Calculated properties

With r2SCAN, we obtain for the W-Mo-Mn compound W₂Mo₂Mn in C2/m a largest local moment of 3.42 μ_B, a magnetic polarization J of 0.00 T, an abs((N_↑ − N_↓)/(N_↑ + N_↓)) at E_F of 0.00 % and a FM stabilisation energy against the most favourable competing order of -51 meV per magnetic atom. Calculations on Ti₃Ta₃Mn₆Ge₅Si in Amm2 with r2SCAN yield a largest local moment of 3.21 μ_B, a magnetic polarization J of 0.71 T, an abs((N_↑ − N_↓)/(N_↑ + N_↓)) at E_F of 1 % and a FM stabilisation energy against the most favourable competing order of 51 meV per magnetic atom. With r²SCAN+rVV10, we obtain for yttrium tin vanadium sulfide (YSnVS₅) in C2/m (remark: the magnetic order is undecided) a largest local moment of 1.66 μ_B, a magnetic polarization J of 0.14 T, an abs((N_↑ − N_↓)/(N_↑ + N_↓)) at E_F of 2 % and a FM stabilisation energy against the most favourable competing order of 0.0 meV per magnetic atom. With r2SCAN, we obtain for Nb3Mn2FeC in Fd-3m a largest local moment of 2.68 μ_B, a magnetic polarization J of 0.71 T, an abs((N_↑ − N_↓)/(N_↑ + N_↓)) at E_F of 22 % and a FM stabilisation energy against the most favourable competing order of 17 meV per magnetic atom.